Computed values

crystal; space group; system; theory; remark; isotropic ²⁷Al hyperfine coupling a [MHz]; axial ²⁷Al hyperfine coupling b (A∥ = a + 2b) [MHz]
wurtzite aluminum nitride; No. 186; Sc–N complex (Sc_Al–N_i), charge +2, spin 1/2, about Cs symmetry, nucleus: Al with 4 N at 1.83 to 1.93 Å, 1.93 Å from the atom with the most spin, mean of 2 alike; DD-PBE0 on HSE06 geometries; the isotropic part lacks core polarization; 26.6; 7.82
alpha-alumina; -; Ru in an interstitial position (Ru_i), charge +1, spin 1/2, about Ci symmetry, nucleus: Al with 6 O at 1.82 to 1.99 Å, 3.73 Å from the atom with the most spin, mean of 2 alike; PBEsol on HSE06 geometries; the isotropic part lacks core polarization; 15.2; 1.21